First-principles data

PET-MAD-S 1.6 (machine-learned potential) gives RaAuSeF [P4/nmm] (biaxially strained by -1.5% in the (110) plane, cell otherwise fixed) a lowest optical phonon at the zone centre (negative if imaginary) of -46.79 cm⁻¹.

HSE06 hybrid DFT gives Mn3SnAs [P-4m2] a calculated band gap of 0.00 eV.

optB88-vdW gives Pb3Sb2S4Te2 [R-3m] a volume of 28.5 Å³ per atom.

r2SCAN+SOC gives MgRhAgGa [F-43m] a density of states within about 0.2 eV of the Fermi level of 0.436 states/eV per atom and a mean Fermi velocity of 7.545 10⁵ m/s.

As measured, SiC (3C, F-43m) has a smallest direct gap of 6.0 eV (298 K). HSE06 hybrid DFT gives SiC [Imm2] a calculated smallest direct gap of 2.523 eV.

r2SCAN meta-GGA gives Zn<sub>4</sub>SeSPo<sub>2</sub> [I-4] (remark: without LO-TO splitting) a highest zone-center phonon frequency of 279 cm⁻¹.

PET-OMat-S (machine-learned potential) predicts that MgCd<sub>3</sub>Zn<sub>3</sub>Te<sub>7</sub> [R3m] has an elastic constant C44 of 13.64 GPa, a Poisson's ratio (Hill average) of 0.318, a longitudinal speed of sound in a polycrystal of 3.323 km/s, a transverse speed of sound in a polycrystal of 1.718 km/s and an elastic Debye temperature of 178.3 K.

rigid-ion Morse (force field) gives Gd<sub>2</sub>Si<sub>2</sub>O<sub>7</sub> [C2/m] (biaxially strained by +1.5% in the (100) plane) a lowest optical phonon at the zone centre (negative if imaginary) of 91.83 cm⁻¹.

MACE-MPA-0 (machine-learned potential) gives TaMoN2 [Pmm2] a formation energy of -0.69 eV per atom.

MACE-MPA-0 (machine-learned potential) gives BaLuTe<sub>2</sub> [P4/mmm] (remark: without LO-TO splitting) a highest zone-center phonon frequency of 157 cm⁻¹.

SevenNet-0 (machine-learned potential) gives HfVN<sub>2</sub> [I4<sub>1</sub>/amd] (remark: not the ground state) a lowest optical phonon at the zone centre (negative if imaginary) of 93.27 cm⁻¹.

PBEsol+DMFT gives CoMn<sub>8</sub> [I4/mmm] (at the lattice parameters of CoNi<sub>8</sub>) a largest lasting moment of a d shell in the paramagnet of 0.663 μB, a largest instantaneous moment of a d shell of 2.145 μB and a mass enhancement of the quasiparticles of 1.791.

DFT (PBEsol) predicts that Sr<sub>2</sub>Y<sub>2</sub>NaAgSe<sub>6</sub> [Amm2] has a formation energy of -1.59 eV per atom.

DFT (PBEsol) gives Re<sub>3</sub>Ga [Fm-3m] (remark: without LO-TO splitting) a highest zone-center phonon frequency of 203 cm⁻¹.

r2SCAN+D4 gives Ga₆AlBi₇ [R3m, no. 160] (remark: doubtful: it includes the strain energy of another functional's geometry) a formation energy of 0.01 eV per atom.

DFT (PBEsol) gives Lu3SeS2 [P-3m1] a lowest optical phonon at the zone centre (negative if imaginary) of 83.42 cm⁻¹, a resistivity from phonons at 300 K (in the basal plane) of 29.84 μΩ cm, a resistivity from phonons at 300 K (along c) of 33.52 μΩ cm, an electron-phonon coupling constant λ of 0.682 and an electrons' mean free path at 300 K of 4.201 nm.